Computed values

crystal  case  method  remark  N_contacts/A for Mg(film)–Mo(electrode) [per nm²]  shortest Mg(film)–Mo(electrode) distance [angstrom]  ⟨d⟩ of Mg(film)–Mo(electrode) contacts [angstrom]  N_contacts/A for Zn(film)–Mo(electrode) [per nm²]  shortest Zn(film)–Mo(electrode) distance [angstrom]  ⟨d⟩ of Zn(film)–Mo(electrode) contacts [angstrom]
capacitor stack at 0 V (film: wurtzite Zn0.67Mg0.33O (0001), both electrodes: N-terminated MoN (0001))  8 cation planes thick, ordered alloy with zigzag chains of the rarer cation, NiAs-type MoN strained to fit the film, abrupt single-domain model, at the interface that the polarization points toward  r²SCAN+rVV10  not checked against measurements; an electrode reconstructed  3.7  3.17  3.17  3.7  3.29  3.29